the β-AlGa0.5In0.5O3/β-In0.5Al1.5O3 heterojunction, (−201) orientation, at the in-plane lattice constant of β-Ga2O3 was studied in a dielectric-dependent hybrid + SOC, where its electron barrier from β-AlGa0.5In0.5O3 into β-In0.5Al1.5O3 equals 0.710 eV, its calculated Eg(β-AlGa0.5In0.5O3) equals 5.13 eV and its calculated Eg(β-In0.5Al1.5O3) equals 6.11 eV. Within HSE06 + SOC, the Ga0.875In0.125As/GaP0.3125As0.6875 heterojunction, (001) orientation, at the in-plane lattice constant of GaAs is found to have an electron barrier from Ga0.875In0.125As into GaP0.3125As0.6875 of 0.318 eV, a hole barrier from Ga0.875In0.125As into GaP0.3125As0.6875 of 0.143 eV, a calculated Eg(In0.125Ga0.875As) of 1.09 eV and a calculated Eg(GaAs0.6875P0.3125) of 1.55 eV. Within HSE06 + SOC, the Cd0.625Zn0.375Se/Cd0.1875Mg0.8125S0.4375Se0.5625 heterojunction, (001) orientation, at the in-plane lattice constant of InP is found to have an electron barrier from Cd0.625Zn0.375Se into Cd0.1875Mg0.8125S0.4375Se0.5625 of 0.800 eV, a hole barrier from Cd0.625Zn0.375Se into Cd0.1875Mg0.8125S0.4375Se0.5625 of 0.834 eV, a calculated Eg(Zn0.375Cd0.625Se) of 1.62 eV and a calculated Eg(Cd0.1875Mg0.8125S0.4375Se0.5625) of 3.25 eV. the InSb0.3125As0.6875/In0.75Ga0.25As0.5625Sb0.4375 heterojunction, (110) orientation, at the in-plane lattice constant of GaSb was studied in HSE06 + SOC (remark: a layer has next to no gap), where its electron barrier from InSb0.3125As0.6875 into In0.75Ga0.25As0.5625Sb0.4375 equals 0.151 eV, its hole barrier from InSb0.3125As0.6875 into In0.75Ga0.25As0.5625Sb0.4375 equals 0.00469 eV, its calculated Eg(InAs0.6875Sb0.3125) equals 0.0413 eV and its calculated Eg(In0.75Ga0.25As0.5625Sb0.4375) equals 0.197 eV. Within HSE06 + SOC, the Ga0.875In0.125As/In0.375Al0.1875Ga0.4375As heterojunction, (001) orientation, at the in-plane lattice constant of In0.125Al0.875As is found to have an electron barrier from Ga0.875In0.125As into In0.375Al0.1875Ga0.4375As of 0.0529 eV, a hole barrier from Ga0.875In0.125As into In0.375Al0.1875Ga0.4375As of 0.0320 eV, a calculated Eg(In0.125Ga0.875As) of 1.02 eV and a calculated Eg(In0.375Al0.1875Ga0.4375As) of 1.11 eV. Within HSE06 + SOC, the In0.625Ga0.375As0.375P0.625/Al0.375In0.625As heterojunction, (001) orientation, at the in-plane lattice constant of In0.625Ga0.375As0.375P0.625 is found to have an electron barrier from In0.625Ga0.375As0.375P0.625 into Al0.375In0.625As of 0.111 eV, a hole barrier from In0.625Ga0.375As0.375P0.625 into Al0.375In0.625As of -0.164 eV, a calculated Eg(In0.625Ga0.375As0.375P0.625) of 1.23 eV and a calculated Eg(In0.625Al0.375As) of 1.18 eV. Within HSE06 + SOC, In0.625Al0.375As0.9375Sb0.0625/Al0.6875Ga0.3125As0.5625Sb0.4375 on InP(001) is found to have an electron barrier from In0.625Al0.375As0.9375Sb0.0625 into Al0.6875Ga0.3125As0.5625Sb0.4375 of 0.663 eV, a hole barrier from In0.625Al0.375As0.9375Sb0.0625 into Al0.6875Ga0.3125As0.5625Sb0.4375 of -0.160 eV, a calculated Eg(In0.625Al0.375As0.9375Sb0.0625) of 1.02 eV and a calculated Eg(Al0.6875Ga0.3125As0.5625Sb0.4375) of 1.53 eV. In0.125Ga0.875As0.375P0.625/AlAs0.8125P0.1875 on AlAs0.8125P0.1875(001) was studied in HSE06 + SOC, where its electron barrier from In0.125Ga0.875As0.375P0.625 into AlAs0.8125P0.1875 equals -0.193 eV, its hole barrier from In0.125Ga0.875As0.375P0.625 into AlAs0.8125P0.1875 equals 0.417 eV, its calculated Eg(In0.125Ga0.875As0.375P0.625) equals 1.77 eV and its calculated Eg(AlAs0.8125P0.1875) equals 1.99 eV. the In0.75Al0.25P0.9375Sb0.0625/CdS heterojunction, (110) orientation, at the in-plane lattice constant of In0.75Al0.25P0.9375Sb0.0625 was studied in HSE06 + SOC (remark: this method failed a lab check: barrier for electrons), where its electron barrier from In0.75Al0.25P0.9375Sb0.0625 into CdS equals -0.519 eV. Within HSE06 + SOC, the GaAs/In0.0625Al0.3125Ga0.625As0.875P0.125 heterojunction, (001) orientation, at the in-plane lattice constant of GaAs is found to have an electron barrier from GaAs into In0.0625Al0.3125Ga0.625As0.875P0.125 of 0.245 eV, a hole barrier from GaAs into In0.0625Al0.3125Ga0.625As0.875P0.125 of 0.218 eV, a calculated Eg(GaAs) of 1.30 eV and a calculated Eg(In0.0625Al0.3125Ga0.625As0.875P0.125) of 1.77 eV. GaP/Al0.1875Ga0.8125As0.3125P0.6875 on GaP(001) was studied in HSE06 + SOC, where its electron barrier from GaP into Al0.1875Ga0.8125As0.3125P0.6875 equals -0.106 eV, its hole barrier from GaP into Al0.1875Ga0.8125As0.3125P0.6875 equals -0.153 eV, its calculated Eg(GaP) equals 2.22 eV and its calculated Eg(Al0.1875Ga0.8125As0.3125P0.6875) equals 1.96 eV. Within HSE06 + SOC, AlN/In0.1875Al0.6875Ga0.125N on Al0.5625Ga0.4375N(10−10) is found to have an electron barrier from AlN into In0.1875Al0.6875Ga0.125N of -1.08 eV, a calculated Eg(AlN) of 5.50 eV and a calculated Eg(In0.1875Al0.6875Ga0.125N) of 3.94 eV. Within a dielectric-dependent hybrid + SOC, the β-Al0.75In0.5Ga0.75O3/β-Ga1.75Al0.25O3 heterojunction, (010) orientation, at the in-plane lattice constant of β-Al0.5Ga1.5O3 is found to have an electron barrier from β-Al0.75In0.5Ga0.75O3 into β-Ga1.75Al0.25O3 of 0.355 eV, a calculated Eg(β-Al0.75In0.5Ga0.75O3) of 4.94 eV and a calculated Eg(β-Ga1.75Al0.25O3) of 5.38 eV. Within a dielectric-dependent hybrid + SOC, the BaZrO3/KNbO3 heterojunction, (001) orientation, at the in-plane lattice constant of SrZrO3 (remark: this method failed a lab check: barrier for electrons) is found to have an electron barrier from BaZrO3 into KNbO3 of -1.97 eV. Within HSE06 + SOC, the In0.375Al0.0625Ga0.5625As0.125Sb0.875/Al0.4375Ga0.5625As0.25Sb0.75 heterojunction, (001) orientation, at the in-plane lattice constant of AlAs0.25Sb0.75 is found to have an electron barrier from In0.375Al0.0625Ga0.5625As0.125Sb0.875 into Al0.4375Ga0.5625As0.25Sb0.75 of 0.357 eV, a hole barrier from In0.375Al0.0625Ga0.5625As0.125Sb0.875 into Al0.4375Ga0.5625As0.25Sb0.75 of 0.356 eV, a calculated Eg(In0.375Al0.0625Ga0.5625As0.125Sb0.875) of 0.421 eV and a calculated Eg(Al0.4375Ga0.5625As0.25Sb0.75) of 1.14 eV. Within a dielectric-dependent hybrid + SOC, β-Al0.25Ga1.75O3/β-Ga2O3 on β-Ga2O3(010) is found to have an electron barrier from β-Al0.25Ga1.75O3 into β-Ga2O3 of -0.221 eV, a calculated Eg(β-Al0.25Ga1.75O3) of 5.24 eV and a calculated Eg(β-Ga2O3) of 5.04 eV. GaAs0.125P0.875/AlAs on GaAs(001) was studied in HSE06 + SOC, where its electron barrier from GaAs0.125P0.875 into AlAs equals 0.0125 eV, its hole barrier from GaAs0.125P0.875 into AlAs equals 0.344 eV, its calculated Eg(GaAs0.125P0.875) equals 1.61 eV and its calculated Eg(AlAs) equals 1.97 eV. the Ga0.4375In0.5625As/In0.9375Al0.0625As0.875P0.125 heterojunction, (001) orientation, at the in-plane lattice constant of In0.625Al0.375As was studied in HSE06 + SOC, where its electron barrier from Ga0.4375In0.5625As into In0.9375Al0.0625As0.875P0.125 equals 0.0194 eV, its hole barrier from Ga0.4375In0.5625As into In0.9375Al0.0625As0.875P0.125 equals 0.0196 eV, its calculated Eg(In0.5625Ga0.4375As) equals 0.540 eV and its calculated Eg(In0.9375Al0.0625As0.875P0.125) equals 0.579 eV. Within a dielectric-dependent hybrid + SOC, the LaLu0.5Al0.5O3/Ba0.5Sr0.5Zr0.75Sn0.25O3 heterojunction, (001) orientation, at the in-plane lattice constant of SrHf0.75Ti0.25O3 (remark: this method failed a lab check: barrier for electrons) is found to have an electron barrier from LaLu0.5Al0.5O3 into Ba0.5Sr0.5Zr0.75Sn0.25O3 of -1.17 eV. Within HSE06 + SOC, the Ga0.625In0.375As/Al0.0625Ga0.9375As0.75Sb0.25 heterojunction, (001) orientation, at the in-plane lattice constant of GaAs is found to have an electron barrier from Ga0.625In0.375As into Al0.0625Ga0.9375As0.75Sb0.25 of 0.403 eV, a hole barrier from Ga0.625In0.375As into Al0.0625Ga0.9375As0.75Sb0.25 of -0.200 eV, a calculated Eg(In0.375Ga0.625As) of 0.823 eV and a calculated Eg(Al0.0625Ga0.9375As0.75Sb0.25) of 1.03 eV. Within HSE06 + SOC, In0.4375Ga0.5625As0.5625P0.4375/Al0.1875Ga0.8125As0.125P0.875 on GaAs(001) is found to have an electron barrier from In0.4375Ga0.5625As0.5625P0.4375 into Al0.1875Ga0.8125As0.125P0.875 of 0.157 eV, a hole barrier from In0.4375Ga0.5625As0.5625P0.4375 into Al0.1875Ga0.8125As0.125P0.875 of 0.255 eV, a calculated Eg(In0.4375Ga0.5625As0.5625P0.4375) of 1.28 eV and a calculated Eg(Al0.1875Ga0.8125As0.125P0.875) of 1.69 eV. the PbTiO3/Sr0.5Ba0.5TiO3 heterojunction, (001) orientation, at the in-plane lattice constant of KTaO3 was studied in a dielectric-dependent hybrid + SOC (remark: this method failed a lab check: barrier for electrons), where its electron barrier from PbTiO3 into Sr0.5Ba0.5TiO3 equals 0.0200 eV. Within HSE06 + SOC, the Ga0.25Al0.75P/GaP heterojunction, (001) orientation, at the in-plane lattice constant of Al0.0625Ga0.9375P is found to have an electron barrier from Ga0.25Al0.75P into GaP of 0.448 eV, a hole barrier from Ga0.25Al0.75P into GaP of -0.444 eV, a calculated Eg(Al0.75Ga0.25P) of 2.21 eV and a calculated Eg(GaP) of 2.21 eV. the GaP/AlP heterojunction, (001) orientation, at the in-plane lattice constant of Al0.5625Ga0.4375P was studied in HSE06 + SOC, where its electron barrier from GaP into AlP equals -0.565 eV, its hole barrier from GaP into AlP equals 0.620 eV, its calculated Eg(GaP) equals 2.18 eV and its calculated Eg(AlP) equals 2.23 eV. Experiment gives the interface of AlP with GaP (zincblende) a valence band offset of 0.55 eV (GaP's edge is the higher).